Simulation summary

We ran DFT (r2SCAN) on CCrGaTa [#186] and found that its EFG V_zz (Ta) is 7.66 ×10²¹ V/m², its asymmetry parameter of the electric field gradient at Ta is 0.00, its abs(C_Q) for Ta is 587 MHz, its highest Ta NQR frequency is 126 MHz, its EFG V_zz (Cr) is 0.76 ×10²¹ V/m² and its asymmetry parameter of the electric field gradient at Cr is 0.00.
We ran r2SCAN+rVV10 on C18H10Cl2O2S2 [#2] and found that its EFG V_zz (O) is -16.2 ×10²¹ V/m², its asymmetry parameter of the electric field gradient at O is 0.15, its abs(C_Q) for O is 10.0 MHz, its highest O NQR frequency is 2.99 MHz, its EFG V_zz (S) is -18.6 ×10²¹ V/m² and its asymmetry parameter of the electric field gradient at S is 0.97.
We ran DFT (r2SCAN) on LaRhSi [#129] and found that its EFG V_zz (Si) is 0.05 ×10²¹ V/m² and its asymmetry parameter of the electric field gradient at Si is 0.00.
We ran DFT (r2SCAN) on AlAsC2V4 [#187] and found that its EFG V_zz (As) is -11.2 ×10²¹ V/m², its asymmetry parameter of the electric field gradient at As is 0.00, its abs(C_Q) for As is 84.2 MHz and its highest As NQR frequency is 42.1 MHz.
When In5SrY4 [#123] is calculated with DFT (r2SCAN), the EFG V_zz (Sr) is -2.28 ×10²¹ V/m², the asymmetry parameter of the electric field gradient at Sr is 0.00, the abs(C_Q) for Sr is 16.8 MHz and the highest Sr NQR frequency is 2.80 MHz.
When MnMoNb2 [#51] is calculated with DFT (r2SCAN), the EFG V_zz (Mo) is -2.17 ×10²¹ V/m², the asymmetry parameter of the electric field gradient at Mo is 0.97, the abs(C_Q) for Mo is 1.15 MHz, the highest Mo NQR frequency is 0.307 MHz, the EFG V_zz (Mn) is -1.05 ×10²¹ V/m² and the asymmetry parameter of the electric field gradient at Mn is 0.08.
When Fr2PS5 [#2] is calculated with r2SCAN+rVV10, the EFG V_zz (P) is 4.44 ×10²¹ V/m² and the asymmetry parameter of the electric field gradient at P is 0.29.
We ran DFT (r2SCAN) on InPd3Pt4 [#12] and found that its EFG V_zz (In) is -1.10 ×10²¹ V/m², its asymmetry parameter of the electric field gradient at In is 0.05, its abs(C_Q) for In is 20.6 MHz and its highest In NQR frequency is 3.43 MHz.
When BaI4Sn [#12] is calculated with r2SCAN+rVV10, the EFG V_zz (Ba) is 4.10 ×10²¹ V/m², the asymmetry parameter of the electric field gradient at Ba is 0.92, the abs(C_Q) for Ba is 23.4 MHz, the highest Ba NQR frequency is 13.3 MHz, the EFG V_zz (Sn) is -2.16 ×10²¹ V/m² and the asymmetry parameter of the electric field gradient at Sn is 0.85.
We ran DFT (r2SCAN) on CrFe2Ni [Cmm2] and found that its EFG V_zz (Cr) is -0.85 ×10²¹ V/m², its asymmetry parameter of the electric field gradient at Cr is 0.77, its abs(C_Q) for Cr is 3.09 MHz, its highest Cr NQR frequency is 1.69 MHz, its EFG V_zz (Ni) is -1.03 ×10²¹ V/m² and its asymmetry parameter of the electric field gradient at Ni is 0.20.
When Y2Ni3Cu [P63/mmc] is calculated with DFT (r2SCAN), the EFG V_zz (Y) is 0.28 ×10²¹ V/m², the asymmetry parameter of the electric field gradient at Y is 0.00, the EFG V_zz (Ni) is -2.68 ×10²¹ V/m², the asymmetry parameter of the electric field gradient at Ni is 0.19, the abs(C_Q) for Ni is 10.5 MHz and the highest Ni NQR frequency is 5.27 MHz.
We ran r2SCAN+rVV10 on AsClO5Rb6 [#216] and found that its EFG V_zz (Rb) is 9.94 ×10²¹ V/m², its asymmetry parameter of the electric field gradient at Rb is 0.59, its abs(C_Q) for Rb is 32.1 MHz, its highest Rb NQR frequency is 16.9 MHz, its EFG V_zz (As) is 0.00 ×10²¹ V/m² and its EFG V_zz (Cl) is 0.00 ×10²¹ V/m².